{"formula": "Ni2CaP2", "sg": "I4/mmm, No. 139", "case": "under uniaxial strain of +1.2% in the [001] direction", "xc": "MACE-MPA-0 (machine-learned potential)", "mean atomic volume [Å3/atom]": 14.4}
{"formula": "TiHfO4", "sg": "F-43m", "xc": "PET-MAD-S 1.6 (machine-learned potential)", "mean atomic volume [Å3/atom]": 26.9}
{"formula": "AlEr3N", "sg": "Pm-3m, No. 221", "xc": "MACE-MPA-0 (machine-learned potential)", "mean atomic volume [Å3/atom]": 21.1}
{"formula": "PtTiSi", "sg": "Pnma, No. 62", "case": "(001) in-plane biaxial strain of +1.6%", "xc": "PET-OMAD-S (machine-learned potential)", "mean atomic volume [Å3/atom]": 14.8}
{"formula": "W4SiGe5", "sg": "Imm2, No. 44", "xc": "PET-OMAD-S (machine-learned potential)", "lowest zone-center optical phonon frequency (negative if imaginary) [1/cm]": -89.42}
{"formula": "InGa2Sb2As", "sg": "P3m1", "xc": "r2SCAN+D3(BJ)", "density of states within about 0.2 eV of the Fermi energy [states/eV per atom]": 0.049}
{"formula": "rutile (titania)", "case": "under uniaxial strain of +4.5% in the [110] direction", "experiment": "unstrained TiO2 (rutile, P42/mnm): a = 4.594, c = 2.959 Å, density = 4.2 g/cm³", "xc": "DFT-PBEsol", "lattice constant a [Å]": 4.710, "lattice parameter c [Å]": 2.903, "crystallographic density Dx [g cm⁻³]": 4.123, "⟨dNN⟩ [Å]": 1.943, "minimum first-shell distance around Ti [Å]": 1.927, "d_max from Ti to its first coordination shell [Å]": 2.080}
{"formula": "SnS2", "sg": "Pa-3", "experiment": "SnS2 (CdI2 type, P-3m1): smallest direct gap = 2.88 eV (single crystal, forbidden direct transitions, optical absorption)", "xc": "r2SCANh", "calculated lowest direct bandgap [eV]": 0.196}